Simulation summary

Calculations on a surface Hf atom (bonded to 6 O and N, and to F of the adsorbate; 1.4 Å below the adsorbate-free surface's top heavy atom) beside reacted XeF2 (split into Xe (with no bond to the surface) and 2 × F (on Hf)) on aminated m-HfO2(001) with 3.8 bridging NH2/nm² and 3.8 bridging OH/nm² (adsorption density 0.95 nm⁻²) with r2SCAN ΔSCF on r2SCAN+rVV10 geometries (remark: its lab check passed, but had no case like this; the surface is metastable, as it has a lower form; its calibration, in a metal, may not carry over; other products may be lower; less sure for a transition metal in a compound) yield a core-level Hf 4f7/2 binding energy (from the vacuum level of the adsorbate-free surface, calibrated to one measured line) of 21.02 eV.